Crystal & Space group & Method & Calculated E_gap [eV] \\
\hline
orthorhombic BaLu2F8 & I222 & DFT-PBE & 6.3 \\